At the revPBE level, Pb2LaTaO6 [C2/m] shows a harmonic mean of the directional hole effective masses of 0.919 mₑ.
At the TPSS level, Cd3S2Se [Cm] (-2.25% biaxial strain in the (100) plane, other dimensions held) shows a harmonic mean of the directional hole effective masses of 0.332 mₑ.
According to PBEsol, BAl$_2$P$_2$As [Imm2, no. 44] has a harmonic mean of the directional hole effective masses of 0.275 mₑ, a G$_{VRH}$ of 58.80 GPa, an E$_{VRH}$ of 147.1 GPa, a polycrystalline Poisson's ratio ν (Hill average) of 0.251 and an empirically predicted hardness H$_V$ of 8.878 GPa.
According to PBE, MgPb$_2$S$_2$Se [Imm2, no. 44] (+1% biaxial strain in the (100) plane) (remark: doubtful) has a harmonic mean of the directional hole effective masses of 0.346 mₑ.
According to r2SCAN, Na$_2$O [Pnma, no. 62] (+3% uniaxial strain along [100]) (remark: doubtful) has a harmonic mean of the directional hole effective masses of 1.979 mₑ.
According to r2SCAN+rVV10, GeSi7C8 [R3m] (-0.8% biaxial strain in the (0001) plane) has a harmonic mean of the directional hole effective masses of 0.584 mₑ, a total energy per atom referenced to zero strain of 2.611 meV/atom and an average in-plane stress (tensile positive) of -5.062 GPa.
According to PBEsol, FeGa3 [P42/mnm] has a harmonic mean of the directional hole effective masses of 1.265 mₑ.
According to PBEsol, TaNbO$_5$ [Pmc2$_1$, no. 26] (remark: doubtful) has a harmonic mean of the directional hole effective masses of 4.796 mₑ.
According to PBE, Be$_2$TiGeO$_6$ [R3, no. 146] has a harmonic mean of the directional hole effective masses of 2.509 mₑ.
At the revTPSS level, AlN [P6$_3$/mmc, no. 194] shows a harmonic mean of the directional hole effective masses of 0.637 mₑ.
According to PBEsol, TiSiO4 [F-43m] (on the lattice of GeSiO4) (remark: doubtful) has a harmonic mean of the directional hole effective masses of 1.585 mₑ.
According to PBE+D3(BJ), In$_3$GaSe$_3$S [P3m1, no. 156] (-0.5% biaxial strain in the (0001) plane) has a harmonic mean of the directional hole effective masses of 0.178 mₑ, a total energy per atom referenced to zero strain of 0.393 meV/atom and an average in-plane stress (tensile positive) of -0.430 GPa.